Computed values

Ca3P2 (Ia-3, No. 206)
functional: DFT-r2SCAN
net moment: 0.0 μB per atom

ZnCrO4 (I-4), (100) surface
functional: DFT-r2SCAN
adsorption energy of H2O on a metal or metalloid ion: -1.07 eV
adsorption energy of NH3 on a metal or metalloid ion: -1.50 eV
adsorption energy of H2O on a metal or metalloid ion less that of NH3: 0.43 eV